Computed values

Formula & System & Theory & Remark & Result \\
\hline
hydroxyl-covered (1̄11) face of monoclinic-phase HfO₂ with 2.3 singly coordinated and 2.3 bridging OH species per nm² & bis(ethylcyclopentadienyl)ruthenium adsorbed on a full inhibitor layer of aniline (bound by aniline + OH* → C6H6N* + H2O; 4.6 per nm²), less one molecule per cell,, supercell area 1.31 nm², p_gas = 10 Pa & transition-state theory on optB88-vdW//r²SCAN+rVV10 & not checked against measurements; with estimated vibrations & log10 θeq of the intact molecule at 250 °C, neglecting reactions -5.3 \\
pristine W(110) & tetrakis(dimethylamido)hafnium adsorbed on a full inhibitor layer of (3-aminopropyl)triethoxysilane (bound by APTES → SiC7H18NO2* + C2H5O*; 1.3 per nm²), supercell area 1.48 nm², p_gas = 10 Pa & transition-state theory on optB88-vdW//r²SCAN+rVV10 & not checked against measurements; its electronic state is in doubt; the reference layer relaxed to a lower form; with estimated vibrations & log10 θeq of the intact molecule at 250 °C, neglecting reactions -7.3 \\
TiN (100), bare & bis(ethylcyclopentadienyl)ruthenium adsorbed on a full inhibitor layer of butanoic acid (bound by nPrCOOH → C4H7O2* + ½ H2; 5.6 per nm²), less one molecule per cell,, supercell area 1.78 nm², p_gas = 10 Pa & transition-state theory on optB88-vdW//r²SCAN+rVV10 & not checked against measurements; with estimated vibrations & log10 θeq of the intact molecule at 250 °C, neglecting reactions -6.1 \\
pristine Cu(111) & (1-ethyl-1,4-cyclohexadiene)(ethylbenzene)ruthenium adsorbed on a full inhibitor layer of aniline (bound by aniline → C6H6N* + ½ H2; 5.4 per nm²), supercell area 1.48 nm², p_gas = 10 Pa & transition-state theory on r²SCAN+rVV10 & not checked against measurements; with estimated vibrations & log10 θeq of the intact molecule at 250 °C, neglecting reactions -9.5 \\
Mo(110), with half a layer of O in threefold hollows (2×1) & HfCl4 adsorbed on a full inhibitor layer of (dimethylamino)trimethylsilane (bound by SiMe3(NMe2) → SiC3H9* + C2H6N*; 1.1 per nm²), less one molecule per cell,, 1.82 nm² cell, gas at 10 Pa & transition-state theory on optB88-vdW//r²SCAN+rVV10 & not checked against measurements; with estimated vibrations & log10 θeq of the intact molecule at 250 °C, neglecting reactions 0.0 \\
bare cubic TaN(100), distorted & trimethoxy(propyl)silane adsorbed, supercell area 1.54 nm², p_gas = 10 Pa & transition-state theory on r²SCAN+rVV10 & not checked against measurements; a structure isn't fully relaxed; the ideal slab's distortion is peculiar to this cell & log10 θeq of the intact molecule at 250 °C, neglecting reactions 0.0 \\
pristine Ru(0001) & trihydrido(trimethylamine)aluminium adsorbed on a full inhibitor layer of butanethiol (bound by BuSH → C4H9S* + ½ H2; 5.7 per nm²), supercell area 1.57 nm², p_gas = 10 Pa & transition-state theory on rev-vdW-DF2//r²SCAN+rVV10 & not checked against measurements; with estimated vibrations & log10 θeq of the intact molecule at 250 °C, neglecting reactions -10.3 \\
amorphous SiO2 with 4.1 OH per nm², carrying the product of O-H* + Mo(MeCp)(CO)2(NO) → O-Mo(CO)2(NO)* + MeCpH & H2 adsorbed, supercell area 1.45 nm², p_gas = 10 Pa & transition-state theory on r²SCAN+rVV10 & not checked against measurements; one patch of a glass that a learned potential made; the slab has a lower form & log10 θeq of the intact molecule at 250 °C, neglecting reactions -7.7 \\
β-Si₃N₄(0001) with Cl and NH coverages of 6.0 and 6.0 nm⁻² & tricarbonyl(trimethylenemethane)ruthenium adsorbed, supercell area 1.50 nm², p_gas = 10 Pa & transition-state theory on ωB97M-V//r²SCAN+rVV10 & not checked against measurements & log10 θeq of the intact molecule at 250 °C, neglecting reactions -9.7 \\
native oxide of Co metal (wurtzite CoO(0001) model, 5.7 bridging OH groups per nm²) & MoCl5 adsorbed on a full inhibitor layer of butylphosphonic acid (bound by BuPO3H2 → PC4H10O3* + H*; 2.8 per nm²), less one molecule per cell,, supercell area 1.40 nm², p_gas = 10 Pa & transition-state theory on HSE06-D3(BJ)//r²SCAN+rVV10 & not checked against measurements; its electronic state is in doubt; with estimated vibrations & log10 θeq of the intact molecule at 400 °C, neglecting reactions -0.7 \\
native oxide of tungsten, modeled as amorphous WO₃ with 4.1 OH per nm² & HfCl4 adsorbed on a full inhibitor layer of butylphosphonic acid (bound by BuPO3H2 + OH* → PC4H10O3* + H2O; 1.4 per nm²), supercell area 1.46 nm², p_gas = 10 Pa & transition-state theory on optB88-vdW//r²SCAN+rVV10 & not checked against measurements; one patch of a glass that a learned potential made; the adsorbed precursor has a lower state, perhaps behind a barrier; with estimated vibrations & log10 θeq of the intact molecule at 250 °C, neglecting reactions -2.1 \\
Si(100)-(2×1), with one H on each dimer atom, carrying the product of MoOF4 → MoOF4* (with new covalent bonds, with further changes of bonds) & H2 adsorbed, 1.18 nm² cell, gas at 10 Pa & transition-state theory on optB88-vdW//r²SCAN+rVV10 & not checked against measurements; the precursor's own reaction is doubtful & log10 θeq of the intact molecule at 250 °C, neglecting reactions -9.0 \\
bare Co(0001) & bis(cyclopentadienyl)ruthenium adsorbed, 0.84 nm² cell, gas at 10 Pa & transition-state theory on rev-vdW-DF2//r²SCAN+rVV10 & this method missed its lab check on desorption; crowded by its periodic images; the adsorbed molecule has a nearly broken bond & log10 θeq of the intact molecule at 250 °C, neglecting reactions -0.1 \\
amorphous TiO2 with 4.1 OH per nm², carrying the product of O-H* + Mo(NMe2)4 → O-Mo(NMe2)3* + HNMe2 & H2 adsorbed, 1.46 nm² cell, gas at 10 Pa & transition-state theory on r²SCAN+rVV10 & not checked against measurements; one patch of a glass that a learned potential made; the precursor's own reaction is doubtful & log10 θeq of the intact molecule at 250 °C, neglecting reactions -7.6 \\
bare WC(0001), ending in W & MoF6 adsorbed, 0.88 nm² cell, gas at 10 Pa & transition-state theory on optB88-vdW//r²SCAN+rVV10 & not checked against measurements & log10 θeq of the intact molecule at 250 °C, neglecting reactions 0.0 \\